Calculated properties

[r²SCAN, harmonic] LiSc4Ge4 (space group Pnma): maximum phonon frequency (r2SCAN) = 432 1/cm, lowest r2SCAN vibrational frequency among modes that double the unit cell (negative for an imaginary mode) = 41 1/cm, first phonon band gap edge ratio from r2SCAN (upper/lower, 1 when there is no gap) = 1.17, r2SCAN rms vibrational amplitude of Ge per Cartesian direction at 0 K = 0.0414 Å, Ge phonon band center from r2SCAN = 157 1/cm, Ge-sublattice mean force constant at the r2SCAN level = 121 N/m
[r²SCAN] Mg4CdSe5 (space group P3m1): κ_lat along the a axis at room temperature from the phonon Boltzmann equation in r2SCAN = 10.94 W m⁻¹ K⁻¹, κL along b at room temperature (r2SCAN, phonon BTE) = 10.94 W m⁻¹ K⁻¹, r2SCAN BTE lattice thermal conductivity along c at room temperature = 4.17 W m⁻¹ K⁻¹, phonon MFP at 50% of cumulative κL at room temperature from the Boltzmann transport equation with r2SCAN = 56.4 nm, isotropic average of the lattice thermal conductivity tensor at room temperature without isotopic disorder (phonon Boltzmann equation, r2SCAN meta-GGA) = 9.27 W m⁻¹ K⁻¹, four-phonon contribution to the total scattering rate of heat-carrying phonons at room temperature (BTE, r2SCAN) = 16.5 %
[r²SCAN+DMFT at 600 K with no U on the anions] AlTi4N3 (space group P63/mmc), double counting: following, bands: r2scan, kelvin: 600, wavelength: 5000: energy gap of the paramagnetic phase in the DMFT optical-response calculation = 0.0 eV, DMFT-calculated reflectivity R at λ = 5000 nm = 75 %, absorption coefficient at a wavelength of 5000 nm from dynamical mean-field theory = 17.4 per μm, DMFT optical conductivity integrated up to 0.5 eV, normalized to the band-structure value = 106 %, flat-surface solar absorptivity calculated by DMFT = 39.6 %, T_vis of a 10 nm metal film from DMFT = 27 % [measured: AlTi4N3 (P63/mmc): band gap 0 eV (a metal, no gap)]
[r²SCAN] Heusler LiNi2Ge (space group Fm-3m), (110) surface, no spin: surface formation energy = 1.18 J/m2
[r²SCAN] Cu2BeGeTe4 (space group I-4): net magnetic moment μ = 0.00 μB per atom
[r²SCAN+rVV10] Ba2Mn2As2O (space group P6_3/mmc): formation energy from the elements = -1.48 eV atom⁻¹
[PBEsol, from the optical spectrum] AlHf4N3 (space group P6_3/mmc), wavelength: 555, thickness: 200: plasma frequency ωp of the free electrons = 2.88 eV
[r²SCAN] LaHgSn2 (space group P4/mmm), (211) surface: vacuum work function = 3.55 eV
[r²SCANh] Tl2HgSiSe4 (space group I-42m): calculated band gap = 1.64 eV
[r²SCAN+rVV10] Hg2GeSiAs4 (space group I-4): volume = 24.4 Å³/atom
[r²SCAN+rVV10] In3Se2 (space group R-3m), (0001) surface: vacuum work function = 5.30 eV
[HSE06] KNbOI4 (space group C2): formation energy from the elements = -1.27 eV atom⁻¹